With DFT (r2SCAN), we obtain for rhombohedral Nb2La2SrO9 in R32 a magnetization M of 0.00 Bohr magnetons per atom.

Calculations on Ti5NbO12 in C2/m with DFT (r2SCAN) (remark: the magnetic order is undecided) yield a magnetization M of 0.05 Bohr magnetons per atom.

Calculations on Ra3Dy4O9 in R32 with DFT (r2SCAN) (remark: 4f moments left out) yield a magnetization M of 0.00 Bohr magnetons per atom.

Calculations on NaMn2AsS in I41md with DFT (r2SCAN) yield a magnetization M of 0.00 Bohr magnetons per atom.

With DFT (r2SCAN), we obtain for monoclinic BeTa4B7 in C2 a magnetization M of 0.00 Bohr magnetons per atom.

With DFT-PBE, we obtain for orthorhombic KLaC2O6 in Pmc2_1 a magnetization M of 0.00 Bohr magnetons per atom.

Calculations on pyrite-type lead dioxide with DFT (r2SCAN) yield a magnetization M of 0.00 Bohr magnetons per atom.

Calculations on orthorhombic FeC2N4H2 in Pnnm with r²SCAN+rVV10 yield a magnetization M of 0.00 Bohr magnetons per atom.

With r²SCAN+D4, we obtain for LuO(NO3) in Pcca a magnetization M of 0.00 Bohr magnetons per atom.

Calculations on orthorhombic Co4MnLu in Cmmm with DFT (r2SCAN) yield a magnetization M of 1.63 Bohr magnetons per atom.

With DFT (r2SCAN), we obtain for MgPtGa in F-43m a magnetization M of 0.00 Bohr magnetons per atom.

Calculations on rhombohedral Sn2Ru5Mg2Sb in R-3m with DFT (r2SCAN) yield a magnetization M of 0.00 Bohr magnetons per atom.

Calculations on KSc(SO4)2 in Cm with PBE0 yield a magnetization M of 0.00 Bohr magnetons per atom.

With r²SCAN+U, we obtain for monoclinic AuFeBiLaO6 in Pc a magnetization M of 0.00 Bohr magnetons per atom.

With rev-vdW-DF2, we obtain for monoclinic SbICl2 in P2_1/m a magnetization M of 0.00 Bohr magnetons per atom.

Calculations on Co2MnSe4 in Fd-3m with DFT (r2SCAN) yield a magnetization M of 0.00 Bohr magnetons per atom.

Calculations on Zr2BS MAX phase with DFT-PBE yield a magnetization M of 0.00 Bohr magnetons per atom.

Calculations on monoclinic sodium iridate in C2/m with DFT (r2SCAN) (remark: the magnetic order is undecided) yield a magnetization M of 0.00 Bohr magnetons per atom.

Calculations on tetragonal Zn2Eu2S3F2 in I-4m2 with DFT-PBE yield a magnetization M of 1.55 Bohr magnetons per atom.

With PBE0, we obtain for tetragonal Zn4SrBaP4 in P4/mmm a magnetization M of 0.00 Bohr magnetons per atom.

With DFT (r2SCAN), we obtain for monoclinic Mn4Na3O8 in C2/m a magnetization M of 0.00 Bohr magnetons per atom.

With HSEsol, we obtain for tetragonal Ca2SbCl in I4_1/amd a magnetization M of 0.00 Bohr magnetons per atom.

Calculations on tetragonal barium tritelluride in P-42_1m with r²SCAN+rVV10 yield a magnetization M of 0.00 Bohr magnetons per atom.

Calculations on rhombohedral FeTlF6 in R-3 with hybrid DFT (HSE06) yield a magnetization M of 0.00 Bohr magnetons per atom.

With DFT (r2SCAN), we obtain for Li5SrO2N in P63/mmc a magnetization M of 0.00 Bohr magnetons per atom.

Calculations on trigonal CoAs2O6 in P-31m with r²SCAN+U yield a magnetization M of 0.00 Bohr magnetons per atom.

Calculations on monoclinic NbTiCsO5 in C2/m with DFT (r2SCAN) yield a magnetization M of 0.00 Bohr magnetons per atom.

With DFT (LDA), we obtain for Cr3Co2AsN in Fd-3m (remark: the magnetic order is undecided) a magnetization M of 0.00 Bohr magnetons per atom.

With BEEF-vdW, we obtain for monoclinic SnCo2Na2Se5 in C2 a magnetization M of 0.00 Bohr magnetons per atom.

Calculations on rhombohedral ScAuSe2 in R-3m with r²SCAN+rVV10 yield a magnetization M of 0.00 Bohr magnetons per atom.

With r²SCAN+D4, we obtain for triclinic P2Br7Cl11 in P1 a magnetization M of 0.00 Bohr magnetons per atom.

Calculations on triclinic BeBCN3 in P1 with DFT (r2SCAN) yield a magnetization M of 0.00 Bohr magnetons per atom.